DFT results

Q: What does rev-vdW-DF2//r2SCAN+rVV10 give for the removal of one surface atom as CuF(g) on initially bare Cu(111), after adsorbing 13.7 F per nm² (0.66 nm² cell) (remark: not checked against measurements; a rebuilt layer, which a real surface needn't reach; an upper bound)?
A: The removal energy of the most easily removed site found, with surface species providing any ligands is 3.13 eV.

Q: What does RPBE//r2SCAN+rVV10 give for the removal of one surface atom as SiCl4(g) on β-Si3N4(0001) (6.0 NH2/nm², 6.0 NH/nm²) after uptake of 4.0 HCl/nm² (lateral cell area of 1.50 nm²) (remark: not checked against measurements; an upper bound)?
A: The removal energy of the most easily removed site found, with surface species providing any ligands is 2.04 eV.

Task: estimate the rev-vdW-DF2//r2SCAN+rVV10 result for the removal of one surface atom as SiBr(g) on initially clean Si(100)-p(2×2) with buckled dimers after adsorption of 5.1 Br atoms per nm² (lateral cell area of 1.18 nm²) (remark: not checked against measurements; an upper bound).
Answer: removal energy of the most easily removed site found, with surface species providing any ligands 5.61 eV

Q: What does rev-vdW-DF2//r2SCAN+rVV10 give for the removal of one surface atom as NiF2(g) on initially bare NiSi(010), in the setting Pnma, whose b is the shortest axis, after adsorbing 14.2 F per nm² (1.13 nm² cell) (remark: not checked against measurements; a rebuilt layer, which a real surface needn't reach; an upper bound; the starting surface has a lower form)?
A: The removal energy of the most easily removed site found, with surface species providing any ligands is 5.57 eV.

Task: estimate the rev-vdW-DF2//r2SCAN+rVV10 result for the removal of one surface atom as GeF4(g) on initially bare Ge(100), with buckled dimers (p(2×2)), after adsorbing 7.8 F per nm² (1.28 nm² cell) (remark: not checked against measurements; a rebuilt layer, which a real surface needn't reach; an upper bound).
Answer: removal energy of the most easily removed site found, with surface species providing any ligands 2.49 eV

Q: What does RPBE//r2SCAN+rVV10 give for the removal of one surface atom as IrH(g) on H adsorbed on clean Ir(111), coverage 11.8 nm⁻² (lateral cell area of 0.76 nm²) (remark: not checked against measurements; an upper bound)?
A: The removal energy of the most easily removed site found, with surface species providing any ligands is 6.35 eV.

Task: estimate the RPBE//r2SCAN+rVV10 result for the removal of one surface atom as CoH(g) on initially bare CoSi2(111), ending in a Si-Co-Si trilayer, after adsorbing 24.6 H per nm² (lateral cell area of 1.10 nm²) (remark: not checked against measurements; a rebuilt layer, which a real surface needn't reach; an upper bound).
Answer: removal energy of the most easily removed site found, with surface species providing any ligands 3.82 eV

Task: estimate the r2SCAN+rVV10 result for the removal of one surface atom as InF3(g) on (111) surface of cubic bixbyite In2O3, initially clean, following adsorption of 5.1 HF nm⁻² (lateral cell area of 1.78 nm²) (remark: not checked against measurements; a rebuilt layer, which a real surface needn't reach; an upper bound).
Answer: removal energy of the most easily removed site found, with surface species providing any ligands 5.26 eV

Q: What does r2SCAN+rVV10 give for the removal of one surface atom as AsCl3(g) on initially bare GaAs(110), after adsorbing 17.7 Cl per nm² (1.35 nm² cell) (remark: not checked against measurements; a rebuilt layer, which a real surface needn't reach; an upper bound)?
A: The removal energy of the most easily removed site found, with surface species providing any ligands is 0.56 eV.

Q: What does RPBE//r2SCAN+rVV10 give for the removal of one surface atom as ZnF2(g) on rearranged configuration of a-InGaZnO4 with surface OH after HF adsorption at 1.7 molecules/nm² (lateral cell area of 1.16 nm²) (remark: not checked against measurements; a rebuilt layer, which a real surface needn't reach; an upper bound; one patch of a glass that a learned potential made)?
A: The removal energy of the most easily removed site found, with surface species providing any ligands is 2.97 eV.

Q: What does rev-vdW-DF2//r2SCAN+rVV10 give for the removal of one surface atom as SiF3(g) on initially bare Si0.5Ge0.5(100), with buckled dimers (p(2×2)), after adsorbing 4.9 F per nm² (lateral cell area of 1.23 nm²) (remark: not checked against measurements; a rebuilt layer, which a real surface needn't reach; an upper bound; one random arrangement of the alloy)?
A: The removal energy of the most easily removed site found, with surface species providing any ligands is 2.78 eV.

Task: estimate the r2SCAN+rVV10 result for the removal of one surface atom as MoO2F2(g) on slab of Mo(110) with preadsorbed O (0.50 ML, 2×1 pattern, threefold hollow positions) and 3.6 F atoms subsequently adsorbed per nm² (lateral cell area of 1.12 nm²) (remark: not checked against measurements; an upper bound).
Answer: removal energy of the most easily removed site found, with surface species providing any ligands 7.73 eV

Task: estimate the r2SCAN+rVV10 result for the removal of one surface atom as InCl3(g) on Cl-covered InP(110) at a coverage of 12.2 Cl atoms/nm², starting from the clean surface (lateral cell area of 1.47 nm²) (remark: not checked against measurements; a rebuilt layer, which a real surface needn't reach; an upper bound).
Answer: removal energy of the most easily removed site found, with surface species providing any ligands 1.88 eV

Q: What does rev-vdW-DF2//r2SCAN+rVV10 give for the removal of one surface atom as H2O(g) on (10-10)-oriented wurtzite ZnO with 6.0 HBr/nm² adsorbed on a previously adsorbate-free surface (lateral cell area of 1.34 nm²) (remark: not checked against measurements; a rebuilt layer, which a real surface needn't reach; an upper bound)?
A: The removal energy of the most easily removed site found, with surface species providing any ligands is 1.15 eV.

Task: estimate the rev-vdW-DF2//r2SCAN+rVV10 result for the removal of one surface atom as CF3(g) on diamond(100) slab with F surface coverage of 19.8 atoms per square nanometre, built from the bare (2×1) surface with symmetric dimers (lateral cell area of 1.01 nm²) (remark: not checked against measurements; a rebuilt layer, which a real surface needn't reach; an upper bound; r2SCAN+rVV10's magnetism here may be an artefact; this coverage is unstable against its neighbours, or a lower structure was missed).
Answer: removal energy of the most easily removed site found, with surface species providing any ligands 0.98 eV

Q: What does rev-vdW-DF2//r2SCAN+rVV10 give for the removal of one surface atom as HfCl4(g) on hydroxylated monoclinic HfO2(001), with 7.6 bridging OH per nm², after adsorbing 7.6 HCl per nm² (1.05 nm² cell) (remark: not checked against measurements; an upper bound)?
A: The removal energy of the most easily removed site found, with surface species providing any ligands is 3.48 eV.